First-principles data

| formula | symmetry | system | method | mean density of states in a window of roughly ±0.4 eV centred on E_F [states/eV per atom] | maximum spin magnetic moment on a single atom [Bohr magnetons] | energy difference ΔE with respect to the unstrained lattice [meV per atom] | tangential stress [GPa] |
|---|---|---|---|---|---|---|---|
| EuPb3 | P4/mmm | [110]–[001] shear strain: +3.6% | PBEsol | 1.067 | 6.564 | 3.257 | 1.034 |